First-principles data

With r2SCAN meta-GGA, we obtain for a Zn atom (bonded to 4 O; to 3 O without the defect; 3.87 Å from the defect) at an O vacancy (charge +2; the missing O was bonded to 3 In; nearest metals In at 2.3 Å, In at 2.5 Å, In at 2.7 Å, Ga at 3.2 Å and Ga at 3.6 Å) in InGaZnO4 (amorphous, low density, 4.75 g/cm³) (remark: not checked against measurements; a learned potential made the glass; without the cell's charged background, about 0.2 eV higher per unit of positive charge; with the core hole its sign may differ) an initial-state Zn 1s binding-energy shift (relative to its element's mean in the defect-free film) of 0.78 eV and an initial-state Zn 1s binding-energy shift (relative to the same atom without the defect) of 0.50 eV.

With r2SCAN+rVV10, we obtain for the reaction GeCl2(g) → GeCl2* (addition to dangling bonds; the Ge atom bridges the two sites) at two bonded surface atoms (bare Ge and bare Ge) on otherwise H-covered Si(110) (1.25 nm² cell) (remark: one of the step's bonds has already formed) a zero-point correction to the adsorption energy before reaction of 0.02 eV.

Calculations on the Sn_Si defect 1.9 Å beneath the Co/Si-terminated (110) surface of CoSi2 with rev-vdW-DF2 yield a height of Sn above the clean surface's top atoms of -1.76 Å, a displacement of Sn from the lattice site of 0.12 Å, a distance from Sn to the nearest Co of 2.45 Å, a distance from Sn to the nearest Si of 2.71 Å, a Bader charge of Sn of 0.52 e and a largest displacement of a host atom of 0.26 Å.

Calculations on a restructured amorphous Si3N4 surface bearing NH2 and NH following exchange of 3.4 NH2 per nm² for chlorine (1.16 nm² surface cell) with r2SCAN+rVV10 (remark: a rebuilt layer, which a real surface needn't reach; one patch of a glass that a learned potential made) yield a highest occupied level of the slab's upper half (relative to vacuum) of -6.34 eV and a lowest unoccupied level of the slab's upper half (relative to vacuum) of -1.90 eV.

Calculations on polar orthorhombic (Pca21) HfO2 with Si on 6.25% of the cation sites ((001) film at 0% biaxial strain, one quasi-random Hf30Si2O64 cell) with r2SCAN+rVV10 (remark: not checked against measurements) yield a lattice constant a of 5.270 Å, a lattice constant b of 4.988 Å and a lattice constant c of 5.017 Å.

With GGA-PBEsol, we obtain for HfO2 in the polar orthorhombic Pca2_1 phase (stress-free, single domain, axis 1 the long one and 3 along the polarization as counted from fluorite) (remark: not checked against measurements) an elastic constant C44 of 92 GPa, an elastic constant C55 of 93 GPa and an elastic constant C66 of 135 GPa.

Calculations on the reaction Si-H* + HfCl4 → Si-HfCl3* + HCl (ligand exchange on a hydrogen-ended surface) on Si(111):H with one H bonded to each outermost Si (1.15 nm² surface cell) with ωB97M-V//r2SCAN+rVV10 (remark: not checked against measurements) yield an activation barrier (from the adsorbed state) of 2.21 eV, a transition-state energy (relative to the separated reactants) of 1.77 eV, a reverse barrier (from the adsorbed products) of 0.42 eV and an overall barrier (largest rise from any state to a later one, desorption included) of 2.21 eV.

With r2SCAN+rVV10, we obtain for wurtzite-type Al0.83Sc0.17N with gadolinium substituted on 8.33% of the cation sites (zero stress, single Al36Sc8Gd4N48 SQS, homogeneous polarization switching via the nonpolar h-BN-like phase) (remark: not checked against measurements) a switching barrier of 170.8 meV per formula unit and an energy of the reversed state relative to the start, with the dopants left in place of 4.0 meV per formula unit.

With r2SCAN on r2SCAN+rVV10 geometries, we obtain for an O atom (in C4H10AlO4; bonded to 2 O) of the adsorbed product of the step O-AlMe(OiPr)* + O3 → O-Al(OiPr)(OOOMe)* (earlier: AlMe2(OiPr) monomer binds at O-H and loses Me as CH4) on α-cristobalite SiO2(101) with 4.9 single silanols per nm² (coverage 0.61 per nm²) (remark: the product may have lower forms; less sure, as electrons probably drifted into a level that the hole pulls down) a Bader charge of O (with the core hole, counting its charge) of 0.02 e and an adsorbate's gain of Bader electrons with the core hole (which overstates the charge transfer) of 0.10.

With r2SCAN+rVV10, we obtain for polar orthorhombic (Pca21) HfO2 with Al on 3.12% of the cation sites and Ta on 3.12% of the cation sites (zero external stress, one special quasi-random Hf30AlTaO64 cell, domain-wall-free switching with interchange of the spacer and polar layers) (remark: this method missed its lab check; real films switch at far lower fields) an intrinsic coercive field from the path's steepest slope (forward) of 12.8 MV/cm and an intrinsic coercive field from the path's steepest slope (backward) of 12.6 MV/cm.

With PBEsol at r2SCAN's lattice, we obtain for the C–Si complex (C(Al)–Si(Al)) in alpha-Al2O3 (charge +2, C3 symmetry, local vibrational mode: the highest of 2, 2-fold degenerate) (remark: its lab check passed, but had no case like this) a harmonic wavenumber (80-site cell, one k-point) of 1385 cm-1.

Calculations on an O atom (bonded to 3 In and 1 Ga; 2.97 Å from the defect) at interstitial H (charge -1; as H on metal; nearest metals In at 1.7 Å, In at 2.4 Å, In at 3.1 Å, Zn at 3.3 Å and Zn at 3.6 Å) in amorphous oxide with a metal composition of In:Ga:Zn = 4:2:3 with r2SCAN meta-GGA (remark: not checked against measurements; a learned potential made the glass; usually not the lowest form at this charge; without the cell's charged background, about 0.2 eV higher per unit of positive charge; with the core hole its sign may differ) yield an initial-state O 1s binding-energy shift (relative to its element's mean in the defect-free film) of -0.01 eV and an initial-state O 1s binding-energy shift (relative to the same atom without the defect) of -0.27 eV.

With scalar-relativistic r2SCAN, we obtain for a pair of neutral Cu and W atoms in vacuum (lowest-energy electronic solution found, head-on encounter, energy as ECM) (remark: not checked against measurements; lacks spin-orbit coupling, which matters here) a distance of closest approach (at 1 eV) of 1.823 Å, a distance of closest approach (at 3 eV) of 1.722 Å, a distance of closest approach (at 10 eV) of 1.537 Å, a distance of closest approach (at 30 eV) of 1.323 Å and a distance of closest approach (at 100 eV) of 1.077 Å.

Calculations on wurtzite AlN with Li on 8.33% of the cation sites and Si on 16.7% of the cation sites (stress-free, one quasi-random Al36Si8Li4N48 cell) with GGA-PBEsol (remark: not checked against measurements) yield a lattice constant a of 3.091 Å and a lattice constant c of 4.958 Å.

Calculations on the aqueous equilibrium [Ti(OH)4(H2O)2] + C4H7NO4 ⇌ [Ti(C4H6NO4)(OH)3(H2O)] + 2 H2O (ligand, in any protonation state: L-aspartate) with LC-ωPBE-D3(BJ)/SMD//B3LYP-D4 with no outer waters (remark: not checked against measurements, and ωB97M-V/SMD's mean absolute error on binding constants is 8.1 log units) yield a log10 of the equilibrium constant at 25 °C of 7.6.

With PBEsol ΔSCF on r2SCAN+rVV10 geometries, we obtain for a Cl atom (in BCl2; bonded to B, and to Ni of the surface) of reacted BCl3 (split into BCl2 (on Ni and Si) and Cl (on Si)) on pristine (010) facet of Pnma NiSi (smallest lattice constant b) (at a coverage of 0.89/nm²) (remark: its lab check passed, but had no case like this; the thin slab distorts; the surface is metastable, as it has a lower form; other products may be lower) a core-level Cl 2p3/2 binding energy (from the Fermi level, calibrated to one measured line) of 198.72 eV.

Calculations on a freestanding (001) thin film (t = 1.17 nm) of MoSi2 (I4/mmm, No. 139) (9 atomic layers thick, terminated on each side by Si 1.29 Å above the next Mo plane before relaxation, ordered top-side F adsorption at 9.7×10¹⁴ atoms/cm², [110] transport at 300 K) with RPBE on rescaled r2SCAN geometries (remark: not checked against measurements) yield a ballistic conductance per width (Fermi level shifted by -0.2 eV) of 5.69 G₀/nm, a ballistic conductance per width (Fermi level shifted by -0.1 eV) of 5.22 G₀/nm, a ballistic conductance per width (Fermi level shifted by +0.1 eV) of 5.97 G₀/nm and a ballistic conductance per width (Fermi level shifted by +0.2 eV) of 6.12 G₀/nm.

With PBEsol with a finer k-mesh on r2SCAN+rVV10 geometries, we obtain for a shorted capacitor of polar (Pca21) Hf0.5Zr0.5O2 (001) between Mo(110) electrodes (8 cation planes thick, ordered alloy, bcc Mo strained to fit the film, abrupt single-domain model, polarization counted from cubic fluorite, with W in place of all the outermost cations and 1 O added for each outermost cation at its top interface, polarized toward the top interface) (remark: the same calculation in HSE06 missed its lab check) an electron barrier (interface that the polarization points away from) of 1.42 eV, an electron barrier (interface that the polarization points toward) of 1.16 eV, a hole barrier (interface that the polarization points away from) of 2.62 eV and a hole barrier (interface that the polarization points toward) of 2.89 eV.

With rev-vdW-DF2, we obtain for atomic F adsorbed on bare tetragonal W2N(001), of the β-Mo2N type (surface coverage 0.68 /nm²) (remark: the clean slab may have lower forms; the surface is metastable, as it has a lower form; a bond of the surface opens) a shortest bond from adsorbate F to surface W of 1.94 Å.

Calculations on a pair of neutral Na and Lu atoms in vacuum (lowest electronic state identified) with scalar-relativistic r2SCAN yield an energy of the next electron configuration found above the lowest (1.8 Å apart) of 0.55 eV, an energy of the next electron configuration found above the lowest (2 Å apart) of 0.54 eV, an energy of the next electron configuration found above the lowest (2.2 Å apart) of 0.44 eV, an energy of the next electron configuration found above the lowest (2.4 Å apart) of 0.25 eV, an energy of the next electron configuration found above the lowest (2.6 Å apart) of 0.03 eV and an energy of the next electron configuration found above the lowest (2.8 Å apart) of 0.19 eV.

Calculations on an isolated pair of neutral Hg and Tl atoms (lowest electronic state found, relative to the separate atoms) with scalar-relativistic CCSD(T) (remark: not checked against measurements; lacks spin-orbit coupling, which matters here) yield an interaction energy (1.2 Å apart) of 174.9 eV, an interaction energy (1.3 Å apart) of 115.9 eV, an interaction energy (1.4 Å apart) of 76.52 eV, an interaction energy (1.5 Å apart) of 50.78 eV, an interaction energy (1.6 Å apart) of 33.34 eV and an interaction energy (1.8 Å apart) of 14.28 eV.

Calculations on a pair of neutral I and Ba atoms in vacuum (lowest electronic state found, relative to the separated-atom limit) with scalar-relativistic r2SCAN (remark: not checked against measurements) yield an interaction energy (2.4 Å apart) of -0.920 eV and an interaction energy (2.6 Å apart) of -2.775 eV.

With r2SCAN+rVV10, we obtain for a single O-for-N substitution at an inner site of unsupported monolayer MoSi2N4 (remark: a shallow level, mostly set by the cell's size; depends on the cell's size; such values missed their lab check) a transition level above valence band (+1/0) of 1.48 eV, a transition level below conduction band (+1/0) of 0.42 eV and a transition level relative to the vacuum level (+1/0) of -3.99 eV.

Calculations on the aqueous cleavage of the Si-N bond of Si(OH)3-NHSiH3 (a cluster model of silicon nitride) by water (helped by H2SO4) (3 further explicit waters, etchant at 1 mol/L, its parts already together, associative path) with ωB97M-V/SMD//B3LYP-D4 (remark: this method missed its lab check; ωB97M-V's Si-N barriers are far below those from measured etch rates) yield a gas-phase electronic part of the Gibbs energy barrier at 25 °C of -123.2 kJ/mol, a continuum solvation part of the Gibbs energy barrier at 25 °C of 84.8 kJ/mol, a zero-point part of the Gibbs energy barrier at 25 °C of 8.9 kJ/mol, a thermal enthalpy part of the Gibbs energy barrier at 25 °C of -3.3 kJ/mol and an entropic (-TΔS) part of the Gibbs energy barrier at 25 °C of 61.0 kJ/mol.

Calculations on Rh(CH2CHCH2)3 + CH3OH → Rh(CH2CHCH2)2(CH3O) + CH3CHCH2 (gas-phase protonolysis) with ωB97X-D3(BJ) yield a Rh-O distance (new bond in the first product) of 1.99 Å, a Rh-O Mayer bond order (new bond in the first product) of 0.64, a Hirshfeld charge on the Rh in the first product of 0.45 e, a H-C distance (new bond in the second product) of 1.10 Å and a H-C Mayer bond order (new bond in the second product) of 0.96.

With optB88-vdW//r2SCAN+rVV10, we obtain for a full inhibitor layer of pyridine (bound by pyridine → C5H4N* + ½ H2) on pristine Mo(110) (1.54 nm² surface unit cell, packing density 4.6 molecules/nm²) (remark: r2SCAN+rVV10 missed its lab check on layers' densities and losses) a mean reaction energy per molecule of -1.75 eV and a reaction energy of putting back the most weakly held molecule of -1.09 eV.

Calculations on the gas-phase dissociative electron attachment e⁻ + SiCl4(PMe3) → SiCl4⁻ + PMe3 with PBE0-D3(BJ)//ωB97X-D3(BJ) (remark: not checked against measurements) yield a thermochemical threshold energy at 0 K of -0.45 eV.

With PBEsol ΔSCF on r2SCAN+rVV10 geometries, we obtain for a surface Ti atom (bonded to 8 Si, and to Br of the adsorbate; 0.1 Å above the adsorbate-free surface's top heavy atom) beside reacted HBr (split into Br (on Ti) and H (on Si and Ti)) on clean C54-TiSi2(001) (at a coverage of 0.64/nm²) (remark: its lab check passed, but had no case like this; the thin slab distorts; the surface is metastable, as it has a lower form; its calibration, in a metal, may not carry over; other products may be lower) a core-level Ti 2p3/2 binding energy (from the Fermi level, calibrated to one measured line) of 454.16 eV.

With RPBE ΔSCF on r2SCAN+rVV10 geometries, we obtain for a Cl atom (bonded to Si, and to Ru of the surface; one of 2 alike) of intact adsorbed SiHCl3 on clean RuAl(110) (at a coverage of 1.00/nm²) (remark: its lab check passed, but had no case like this; at best metastable, as a reacted form is lower) a core-level Cl 2p3/2 binding energy (from the Fermi level, calibrated to one measured line) of 200.59 eV.

Calculations on a single Al adatom at a B step (with a triangular microfacet) of Al(111) with RPBE yield an energy at the step's foot relative to the terrace of -0.593 eV.

With harmonic transition-state theory on rev-vdW-DF2, we obtain for the reaction Ru(C2H5)Cp(CO)2* → Ru(C2H5)Cp(CO)* + CO* on Ru(0001) precovered with 3.8 NH per nm² (1.59 nm² cell) (remark: this method missed its lab check on clean surfaces' barriers; may be too fast, as any rise to the separated fragments isn't counted) a log10 of the forward rate constant in s⁻¹ (200 °C) of 9.6, a log10 of the forward rate constant in s⁻¹ (300 °C) of 10.2, a log10 of the forward rate constant in s⁻¹ (400 °C) of 10.7 and a log10 of the reaction probability per collision from the gas (300 °C, if the layer doesn't block it) of 0.0.

Calculations on the gas-phase reaction Cu(hfac)(SMe2) → Cu(hfac) + Me2S (hfac: hexafluoroacetylacetonato) with PBE0-D3(BJ) (remark: this method missed its lab check) yield a bond dissociation enthalpy at 298 K of 148.4 kJ/mol and a reaction entropy at 298 K and 1 bar of 151 J/(mol K).